[r²SCAN] CrB-type tantalum monoboride: surface energy of the most stable facet and termination in the B-rich limit = 3.36 J/m², WF of the most easily formed facet in its most stable termination at the boron-rich chemical potential limit = 4.85 eV
[r2SCAN+U] O₁₂SnV₄ (space group C2, no. 5): elastic shear modulus = 23 GPa, modulus of elasticity = 59 GPa
[r²SCAN] ordered MgTe₀.₇₅S₀.₂₅ (space group Pmm2, no. 25), (010) face: E_surf = 0.40 J/m²
[r2SCAN, by a search for non-collinear orders] spinel zinc thiochromite: net magnetic moment (non-collinear calculation) = 0.00 μB per formula unit